PET-OMat-S (machine-learned potential) run on HfTiAu2 (P4mm, tetragonal) finished: volume = 18.4 Å³ per atom
PET-MAD-S 1.6 (machine-learned potential) run on rubidium hexafluorotantalate (Fm-3m, cubic) finished: formation energy = -3.51 eV per atom